Calculated properties

[r2SCAN+rVV10] a free-standing (10-10) film of 4 cation layers cut from wurtzite (P63mc) AlN, bare (remark: not checked against measurements): surface stress along the cell's 3.10 Å edge (positive if tensile) = -2.79 N/m, surface stress perpendicular to the cell's 3.10 Å edge (positive if tensile) = -1.08 N/m, magnitude of the shear surface stress along the cell's 3.10 Å edge = 0.00 N/m